Calculated properties

Task: estimate the DFT-r2SCAN result for an interstitial Fe atom (Fe_i) in hexagonal Al3 C1 Ta5 (P6_3/mcm) (remark: with one C atom pushed out of its site, with the framework broken).
Answer: binding energy of a single interstitial Fe atom -3.14 eV

Task: estimate the r²SCAN+D4 result for orthorhombic Te5 Ti1 (Cmcm).
Answer: net magnetic moment μ 0.0 μB/atom